Simulation summary

Fe2RuTe3Se3 (Pmn21, #31), (130) face, nonmagnetic calculation by r²SCAN+rVV10 → specific surface energy 0.93 J/m²
Ba4NiO5 (P4/nmm, #129) by r²SCAN+U → D_calc 6.10 g/cc, formation energy ΔEcp relative to the most competing phases 6 meV per atom
RuGaAl (P4/mmm, #123) by r²SCAN, with independent particles → film extinction coefficient at 365 nm 2.71, refractive index n of the film at 365 nm 3.75
rock-salt InN by r²SCAN's bands fitted to HSE06's (with spin-orbit coupling) → SOC-included HSE06 gap of the input bands 0.96 eV
Sc3Pt2AuSiSb2 (Imm2, #44) by Meep, on r²SCAN with the gap of HSE06 → wire-grid polarizer extinction ratio at 365 nm 39.5 dB, wire-grid polarizer transmittance at 365 nm 63 %
Cs3Rh2Cl9 (P63/mmc) by r²SCAN+rVV10 → K0 16 GPa
Ba9Mn7O20 (C2/c, #15) by DFT (r2SCAN) → V/N 15.0 Å³/atom
Ge2B2O7 (C2/m, #12) by hybrid DFT (HSE06) → theoretical direct band gap 5.02 eV, theoretical Eg (with SOC) 4.80 eV, D_calc 5.00 g/cc, formation energy ΔEcp relative to the most competing phases 152 meV per atom
ordered In0.25Al0.75P (Pmn21, #31), (210) face by DFT (r2SCAN) → specific surface energy 0.84 J/m²
ScGaTi2Sn2Nb2O16 (P2), (100) surface by DFT (r2SCAN) → specific surface energy 1.82 J/m²
BeP2 (C2221) by DFT (r2SCAN) → magnetization M 0.00 μB/atom
Sr2CaGe2N2 (P21/m, #11) by DFT (r2SCAN) → formation enthalpy -0.83 eV per atom